{"compound": "free-standing SnO2 in the rutile structure (P42/mnm, (101) slab, thickness = 6 cation layers)", "system": "each face with 1 extra O in peroxide form per 27 Å² surface cell", "method": "r2SCAN+rVV10", "remark": "not checked against measurements", "mean bond length of peroxide O bound to 2 cations (at the surface) [Å]": 2.22, "mean Bader charge of peroxide O bound to 2 cations (at the surface) [e]": -0.67}
{"compound": "a free-standing (111) film of 5 cation layers cut from monoclinic (P21/c) Hf0.5Zr0.5O2", "system": "Hf and Zr in alternate planes, with 4 × (O added as a peroxide) on each face per 49 Å² cell", "method": "r2SCAN+rVV10", "remark": "not checked against measurements", "mean bond length of peroxide O bound to 2 cations (at the face with the lower vacuum level) [Å]": 2.19, "mean Bader charge of peroxide O bound to 2 cations (at the face with the lower vacuum level) [e]": -0.66, "mean bond length of peroxide O bound to 3 cations (at the face with the lower vacuum level) [Å]": 2.24, "mean Bader charge of peroxide O bound to 3 cations (at the face with the lower vacuum level) [e]": -0.77}
{"compound": "slab model of the antipolar orthorhombic Pbca ZrO2 (100) surface (free-standing, 6 cation layers)", "system": "planes indexed in a 10.1 Å × 5.3 Å × 5.1 Å cell, peroxide-type O adatom coverage of 1 per 27 Å² cell on each face", "method": "r2SCAN+rVV10", "remark": "not checked against measurements", "mean bond length of peroxide O bound to 2 cations (at the surface) [Å]": 2.23, "mean Bader charge of peroxide O bound to 2 cations (at the surface) [e]": -0.69}
{"compound": "unsupported w-ZnO(10-10) film (P6_3mc, 6 cation layers)", "system": "2×1 surface supercell (34 Å²), each surface carrying 1 additional O as peroxo species", "method": "r2SCAN+rVV10", "remark": "not checked against measurements", "mean bond length of peroxide O bound to 2 cations (at the surface) [Å]": 1.94, "mean Bader charge of peroxide O bound to 2 cations (at the surface) [e]": -0.75}